DFT results

| crystal | system | method | remark | gallium 2p core-level binding energy minus its mean value in the film without defects [eV] |
|---|---|---|---|---|
| low-density a-InGaZnO4 model with ρ = 4.75 g·cm⁻³ | Ga atom (neighbours O at 1.82, 1.83 and 1.84 Å; H at 1.67 Å; nearest metal Ga at 3.18 Å; 1.67 Å from the defect) at an O vacancy holding one H (charge +1; as H on metal; the missing O was bonded to 2 In and 1 Ga; nearest metals Ga at 1.9 Å, In at 2.1 Å, In at 2.5 Å, Ga at 3.3 Å and In at 3.7 Å) | r2SCAN ΔSCF | not checked against measurements; a learned potential made the glass; without the cell's charged background, about 0.2 eV higher per unit of positive charge | 0.50 |